Calculated properties

ordered Mg0.5Zn0.5O [Pmc21], point defect Be_{Zn}, an ordered alloy / HSE (remark: this charge state isn't settled) / distance from the Be atom to its nearest neighbour, O (charge +2): 1.58 Å / displacement of the Be atom from the lattice site (charge +2): 0.30 Å / distance from the Be atom to its nearest neighbour, O (charge 0): 1.70 Å / displacement of the Be atom from the lattice site (charge 0): 0.04 Å